DFT results

According to SevenNet-l3i5 (machine-learned potential), BaCo₂Si₂ (space group I4/mmm) has an elastic constant C44 of 35.97 GPa, a Poisson's ratio (Hill average) of 0.294, a longitudinal speed of sound in a polycrystal of 4.576 km/s, a transverse speed of sound in a polycrystal of 2.473 km/s and an elastic Debye temperature of 308.5 K.